At the r2SCAN level, Al<sub>2</sub>PAs(100) (#31) (3.9 Å thick) shows an ionisation energy of 6.06 eV.

According to HSE06, the Sb<sub>Se</sub> defect in a sheet of Ga<sub>2</sub>SeS (1 out of 8) (remark: doubtful) has an ionisation energy of 6.20 eV.

According to r2SCAN, a (100) slab of EuZnSbF (thickness ≈ 8 Å, P substituted for the outermost Sb) has an ionisation energy of 2.40 eV.

At the r2SCAN+SOC level, monoclinic HfO<sub>2</sub>(100) (15.1 Å thick) shows an ionisation energy of 7.53 eV.

According to r2SCAN, the (110) surface of Cs3IrH6 (Fm-3m) (6.3 Å film) has an ionisation energy of 2.78 eV.

According to r2SCAN, the (100) surface of In3Ga2As3Sb2 (Imm2) (8.6 Å film) has an ionisation energy of 4.80 eV.

According to HSEsol, PbTe<sub>2</sub>(001) (#205) (15.3 Å thick) has an ionisation energy of 4.66 eV.

At the HSEsol level, ScCuSSe(100) (#12) (12.4 Å thick) shows an ionisation energy of 5.26 eV.

According to LDA, Li<sub>2</sub>BrI(010) (#8) (8.6 Å thick) has an ionisation energy of 6.70 eV.

At the r2SCAN level, a neutral F vacancy (site 1 of 6) in a sheet of CaSb2F12 (30-atom cell) (remark: doubtful) shows an ionisation energy of 8.32 eV.

At the optB86b-vdW level, AgBiF<sub>4</sub>(101) (#123) (13.0 Å thick) shows an ionisation energy of 6.57 eV.

According to PBEsol, the (11-20) surface of In2GeSTe2 (P3m1) (4.1 Å film) has an ionisation energy of 5.00 eV.